First-principles data

Fe3GaSn2(10-10) (P6/mmm)
functional: r2SCAN
work function φ: 4.50 eV

Fe2IrGa (F-43m), (110) surface
functional: r2SCAN+rVV10
work function φ: 4.87 eV

TaVW(210) (P4/nmm)
functional: r2SCAN
work function φ: 4.16 eV

CeB4 (P4/mbm), (211) surface
functional: r2SCAN
work function φ: 3.84 eV

YPt2Ge(110) (Pnma)
functional: r2SCAN+rVV10
work function φ: 4.27 eV

Fe3Pd8(151) (Cmmm)
functional: r2SCAN
work function φ: 4.60 eV

La4N3(01-15) (R-3m)
functional: r2SCAN+rVV10
work function φ: 2.51 eV

RhSb(210) (Pnma)
functional: r2SCAN
work function φ: 4.83 eV